DFT results

Q: What does PET-OMat-S (machine-learned potential) give for Ag2GeSiTe4 (Fmm2, No. 42) (under uniaxial strain of +2% in the [001] direction, other dimensions fixed)?
A: The strain energy Es is 1.315 meV/atom and the uniaxial stress σ (positive in tension) is 0.670 GPa.

Task: estimate the GGA-PBEsol result for Hg3Zn3S4Se2 (P3m1, No. 156) (under uniaxial strain of +1.5% in the [11-20] direction, other dimensions fixed).
Answer: strain energy Es 1.049 meV/atom and uniaxial stress σ (positive in tension) 1.241 GPa

Task: estimate the GGA-PBEsol result for vacancy-ordered double perovskite Rb2PtCl6 (Fm-3m, No. 225) (biaxial ε∥ = +1%, (001) plane).
Answer: strain energy Es 0.365 meV/atom and direction-averaged in-plane stress σip (positive for tension) 0.212 GPa

Q: What does EAM (force field) give for epsilon-Co (P4_132, No. 213) (biaxial ε∥ = -3.6%, (001) plane)?
A: The strain energy Es is 21.77 meV/atom and the direction-averaged in-plane stress σip (positive for tension) is -8.460 GPa.

Task: estimate the EAM (force field) result for Co4PtNi4 (I4/mmm, No. 139) (under uniaxial strain of +2.4% in the [100] direction, other dimensions fixed).
Answer: strain energy Es 5.592 meV/atom and uniaxial stress σ (positive in tension) 6.362 GPa

Q: What does HSE give for Ti6CoPt (I4/mmm, No. 139) (biaxial ε∥ = -2%, (001) plane)?
A: The strain energy Es is 5.898 meV/atom and the direction-averaged in-plane stress σip (positive for tension) is -2.174 GPa.

Task: estimate the PET-OMat-S (machine-learned potential) result for Sr3Mg2Ag2Bi4 (P-3m1, No. 164) (biaxial ε∥ = -2.4%, (0001) plane).
Answer: strain energy Es 10.48 meV/atom and direction-averaged in-plane stress σip (positive for tension) -2.243 GPa

Task: estimate the PET-OMat-S (machine-learned potential) result for AuAg2Sn4 (C2/m, No. 12) (biaxial ε∥ = -1.5%, (001) plane).
Answer: strain energy Es 1.720 meV/atom and direction-averaged in-plane stress σip (positive for tension) -0.780 GPa

Task: estimate the PET-OMat-S (machine-learned potential) result for anti-Ruddlesden–Popper Ca4Bi2O (biaxial ε∥ = +3%, (100) plane).
Answer: strain energy Es 12.78 meV/atom and direction-averaged in-plane stress σip (positive for tension) 2.399 GPa

Q: What does GGA-PBEsol give for BaB2O4 (R3c) (+2% uniaxial strain along [0001])?
A: The strain energy Es is 0.714 meV/atom and the uniaxial stress σ (positive in tension) is 0.817 GPa.

Task: estimate the PET-MAD-S 1.6 (machine-learned potential) result for KTlAu2I4 (I222, No. 23) (biaxial ε∥ = -1.2%, (010) plane).
Answer: strain energy Es 0.639 meV/atom and direction-averaged in-plane stress σip (positive for tension) -0.220 GPa

Task: estimate the DFT-LDA result for CaScSb2 (I4/mmm, No. 139) (biaxial ε∥ = +2.4%, (001) plane) (remark: doubtful).
Answer: strain energy Es 8.486 meV/atom

Q: What does PET-OMat-S (machine-learned potential) give for orthorhombic Bi2Se3 (Pnma) (+1.5% uniaxial strain along [010], other dimensions held)?
A: The strain energy Es is 1.278 meV/atom and the uniaxial stress σ (positive in tension) is 0.873 GPa.

Q: What does r²SCAN give for pyrite-type PbO2 (under uniaxial strain of +3% in the [111] direction, other dimensions fixed)?
A: The strain energy Es is 8.177 meV/atom and the uniaxial stress σ (positive in tension) is 6.984 GPa.

Q: What does GGA-PBEsol give for wurtzite-derived Zn2PN3 (ε_biax = +2% in the (001) plane, all other strains zero)?
A: The strain energy Es is 10.18 meV/atom and the direction-averaged in-plane stress σip (positive for tension) is 8.365 GPa.

Q: What does GGA-PBEsol give for tetragonal scheelite LuNbO4 (biaxial ε∥ = +2.4%, (001) plane) (remark: doubtful: two programs disagree under PBEsol)?
A: The strain energy Es is 13.65 meV/atom.

Q: What does r2SCAN+D3(BJ) give for HfS3 (Cmcm) (+2% biaxial strain in the (010) plane, other dimensions held)?
A: The strain energy Es is 7.794 meV/atom and the direction-averaged in-plane stress σip (positive for tension) is 3.030 GPa.

Task: estimate the PET-OMAD-S (machine-learned potential) result for orthorhombic NiGe (Pnma) (-1.5% uniaxial strain along [001], other dimensions held).
Answer: strain energy Es 1.710 meV/atom and uniaxial stress σ (positive in tension) -2.796 GPa

Q: What does PET-OMAD-S+D3(BJ) (machine-learned potential) give for CdI2-type SiS2 (P-3m1, No. 164) (shear strain of +4.5% between the [0001] and [11-20] directions)?
A: The strain energy Es is 1.888 meV/atom and the shearing stress is 0.661 GPa.

Q: What does r²SCAN give for YIn5AlN7 (R3m, No. 160) (biaxial ε∥ = -1%, (0001) plane)?
A: The strain energy Es is 3.594 meV/atom and the direction-averaged in-plane stress σip (positive for tension) is -4.406 GPa.

Q: What does PET-OMat-S (machine-learned potential) give for a 2D form of MoReSe4 (+1% uniaxial strain along the shortest lattice vector, other dimensions fixed)?
A: The strain energy Es is 0.514 meV/atom and the uniaxial stress (tension positive) is 0.575 N/m.

Task: estimate the GGA-PBEsol result for CdAl4As2P2S (Pm, No. 6) (biaxial ε∥ = -0.75%, (001) plane).
Answer: strain energy Es 1.291 meV/atom and direction-averaged in-plane stress σip (positive for tension) -1.186 GPa

Task: estimate the PET-OMat-S (machine-learned potential) result for Mo3Pt5 (Pmm2) (+1.2% uniaxial strain along [100]).
Answer: strain energy Es 1.258 meV/atom and uniaxial stress σ (positive in tension) 2.165 GPa

Task: estimate the EAM (force field) result for CuMoFe2Pt4 (P4/mmm) (+0.75% biaxial strain in the (001) plane).
Answer: strain energy Es 0.523 meV/atom and direction-averaged in-plane stress σip (positive for tension) 0.772 GPa

Q: What does PET-OMAD-S (machine-learned potential) give for MgCd2ZnTe4 (R3m, No. 160) (biaxial ε∥ = -0.75%, (0001) plane)?
A: The strain energy Es is 0.839 meV/atom and the direction-averaged in-plane stress σip (positive for tension) is -0.551 GPa.

Q: What does r²SCAN give for ZnBi2 (P-3m1, No. 164) (shear strain of +3.6% between the [1-100] and [0001] directions) (remark: doubtful)?
A: The strain energy Es is -8.886 meV/atom.

Q: What does DFT-LDA give for PbSn2Mg2Te5 (I4mm, No. 107) (uniaxially strained by +2% along [110])?
A: The strain energy Es is 4.417 meV/atom and the uniaxial stress σ (positive in tension) is 2.316 GPa.

Task: estimate the PET-OMAD-S (machine-learned potential) result for Sc2NbB6 (P6/mmm, No. 191) (shear strain of +3.6% between the [11-20] and [1-100] directions).
Answer: strain energy Es 9.177 meV/atom and shearing stress 8.699 GPa

Q: What does PET-OMAD-S+D3(BJ) (machine-learned potential) give for TaNb2VN4 (Pmm2, No. 25) (biaxial ε∥ = +1%, (001) plane)?
A: The strain energy Es is 4.302 meV/atom and the direction-averaged in-plane stress σip (positive for tension) is 6.890 GPa.

Q: What does GGA-PBEsol give for Fe7Sn (I4/mmm, No. 139) (uniaxially strained by -3% along [001])?
A: The strain energy Es is 3.520 meV/atom and the uniaxial stress σ (positive in tension) is -2.592 GPa.

Q: What does MS-PBEl give for Nb2Co2SiGe (P-4m2, No. 115) (uniaxially strained by +1.2% along [001])?
A: The strain energy Es is 1.839 meV/atom and the uniaxial stress σ (positive in tension) is 3.427 GPa.

Task: estimate the PET-OMat-S+D3(BJ) (machine-learned potential) result for K2Li2HfS4 (C2/m, No. 12) (shear strain of +2.25% between the [010] and [001] directions).
Answer: strain energy Es 0.548 meV/atom and shearing stress 0.378 GPa